| Crystal | Space group | System | Method | Strain normal to the (0001) plane [%] |
|---|---|---|---|---|
| Sc2C | P-3m1, #164 | +1% equibiaxial strain in (0001) | r2SCAN | -0.191 |
| SnHfO3 | R3m, #160 | -3% equibiaxial strain in (0001) | r2SCAN | 3.079 |
| VFeF6 | R-3, #148 | -2% equibiaxial strain in (0001) | PBEsol | 0.604 |
| WMo2Se2Te4 | P-6m2 | -1.5% biaxial strain in the (0001) plane | r2SCAN+rVV10 | 0.634 |